Simulation summary

GGA-PBEsol gives As2 Co5 Sn1 (Immm) a density of states within about 0.2 eV of the Fermi level of 1.026 states/eV per atom, a spin polarisation near the Fermi level of -11.47 % and a largest spin moment on one atom of 0.224 μB.